* NbNi6Cu5 (P2/m, no. 10): r2SCAN main component V_zz of the EFG tensor at Nb 1.17 ×10²¹ V/m², asymmetry parameter η of the Nb EFG tensor 0.92, magnitude of the Nb quadrupole coupling constant 9.06 MHz, maximum niobium nuclear quadrupole resonance (NQR) frequency 1.40 MHz
* Mg3Rh2IrIn3 (P-62m, no. 189): r2SCAN ρλ product along the least favorable axis 19.1 ×10⁻¹⁶ Ω m²